splitting of cyclo[CH(O)CH2CH2CHCHCH2CH2CH] into cycloocta-1,5-diene and atomic oxygen on copper (111) (all species adsorbed), cod: 1,5-cyclooctadiene by r²SCAN+rVV10//rev-vdW-DF2 (remark: not checked against measurements) -> reaction energy (each species adsorbed separately) -0.05 eV
elementary step RuCl(CO)2* + * → RuCl(CO)* + CO* on Ru(0001) by RPBE//rev-vdW-DF2 (remark: this method puts whole depositions too far uphill) -> reaction energy (each species adsorbed separately) -0.57 eV
methylated amorphous SiO2 with 2.8 Si-CH3/nm² and 1.4 OH/nm² (model of SiOCH), reaction OH* + FC6H4NH2 → C6H5FN* + H2O, 1.45 nm² supercell by HSE06-D3(BJ)//r²SCAN+rVV10 (remark: not checked against measurements; one patch of a glass that a learned potential made; the slab may have a lower form) -> reaction energy (from the separated reactants to the adsorbed products) -0.32 eV, reaction energy (from the separated reactants to the separated products) 0.07 eV, desorption energy of the gaseous product 0.39 eV
CO2* → CO* + O* on Mo(110) precovered with 6.2 O/nm², surface cell area 1.12 nm² by RPBE//rev-vdW-DF2 (remark: not checked against measurements) -> reaction energy (each species adsorbed separately) -1.59 eV
SiBrCl2(a) → SiBrCl(a) + Cl(a) on the Si-terminated (112) face of the tetragonal polymorph of MoSi2 by RPBE//rev-vdW-DF2 (remark: not checked against measurements) -> reaction energy (each species adsorbed separately) -0.16 eV
a-SiOₓ (x = 1.5, Si44O66 model), reaction Si-Si + HF → Si-F + H-Si of one molecule with one Si-Si bond, at one 2.37 Å bond picked for a low product, with the attacked Si bonded to 3 O and 1 Si, and the leaving Si to 2 O and 2 Si at angles of 99°, 109° and 117° to the bond by PBE0-D3(BJ) on r²SCAN+rVV10 geometries (remark: the same calculation in r2SCAN+rVV10 missed its lab check on reaction energies; the glass is a bond-switching model) -> reaction energy (from the free gas and the empty glass, negative if favourable) -1.70 eV
elementary step hfac* + HCOOH* → H(hfac)* + HCOO* over Rh(211), Hhfac: hexafluoroacetylacetone (enol), hfac: hexafluoroacetylacetonate by RPBE//rev-vdW-DF2 (remark: not checked against measurements) -> reaction energy (each species adsorbed separately) -0.98 eV
SiCl3CH2CHCH2(ads) → SiCl2CH2CHCH2(ads) + Cl(ads) on NiSi(111) with mixed Ni/Si termination by r²SCAN+rVV10//rev-vdW-DF2 (remark: not checked against measurements) -> reaction energy (each species adsorbed separately) -1.30 eV
uncovered amorphous HfO2 surface, etch step (*Br)2(*O)2HfBr2 → the surface without it + HfBr4(g) (HfBr4 leaving; once the site has reacted with 4 HBr), 1.19 nm² surface cell by RPBE//r²SCAN+rVV10 (remark: not checked against measurements; one patch of a glass that a learned potential made; other bonds change too) -> reaction energy (to the separated products) -0.27 eV, desorption energy of the gaseous product 0.37 eV
reaction Cu(dmap)* → Cu* + dmap* on Al-terminated θ-CuAl2(001), dmap: 1-dimethylamino-2-propoxide by RPBE//rev-vdW-DF2 (remark: this method puts whole depositions too far uphill; the surface itself rearranges) -> reaction energy (each species adsorbed separately) -0.05 eV
conversion of adsorbed AlH(CH3)2 and adsorbed IrF6 into adsorbed AlH(CH3)2F and adsorbed IrF5 on Al/Ir-terminated IrAl(110) by rev-vdW-DF2 (remark: this method puts whole depositions too far uphill; a bond is so stretched that an adsorbate may be little more than its pieces; the surface itself rearranges) -> reaction energy (each species adsorbed separately) -3.08 eV
bare W(110) surface, reaction Mo(CO)6 → Mo(CO)6* (between the inhibitors) at a full inhibitor layer of isopropanol (bound by iPrOH → C3H7O* + ½ H2; 4.0 per nm²), less one molecule per cell,, 1.48 nm² supercell by r²SCAN+rVV10 (remark: not checked against measurements; the inhibitors move aside, over an unknown barrier) -> reaction energy (from the separated reactants to the adsorbed products) -4.49 eV
a-TiO2 (4.1 OH/nm²) after the reaction O-H* + Ru(tmm)(CO)3 → O-Ru(CO)3(tmm·H)*, reaction Ru(CO)3(tmm·H)* + H2 → RuH(CO)3(tmm·H)* + H* (with that H on an atom that held the fragment, and then RuC7H8O3 leaves to the gas), 1.46 nm² supercell by r²SCAN+rVV10 (remark: not checked against measurements; one patch of a glass that a learned potential made) -> reaction energy (from the separated reactants to the adsorbed products) -0.38 eV, reaction energy (from the separated reactants to the separated products) 0.50 eV, desorption energy of the gaseous product 0.88 eV
unpassivated, adsorbate-free Ge(001) surface, 2×1, reaction Si (second layer) + Ge (top layer) → Si (top layer) + Ge (second layer) (direct exchange between the top two layers; the two bonded atoms swap places directly, with no adatom or vacancy to help), 2.56 nm² surface cell by HSE06-D3(BJ)//r²SCAN+rVV10 (remark: not checked against measurements) -> reaction energy 0.30 eV, reaction energy (to the product, at the best site found) 0.17 eV
scission of chemisorbed RuO3(OH) into adsorbed RuO4 and adsorbed H on CsCl-type RuSi(110) with Ru/Si termination by r²SCAN+rVV10//rev-vdW-DF2 (remark: this method puts whole depositions too far uphill) -> reaction energy (each species adsorbed separately) 0.45 eV
otherwise clean 2×1-reconstructed Si(001) under an in-plane strain of +1.5%, reaction H* + H* → H2(g) (recombinative desorption) at the two atoms of one dimer (Si-H and Si-H), 2.44 nm² surface cell by r²SCAN+rVV10 (remark: not checked against measurements) -> reaction energy (to the separated products) 2.13 eV, reaction energy (to the adsorbed products, before desorption) 2.08 eV, desorption energy of the gaseous product 0.06 eV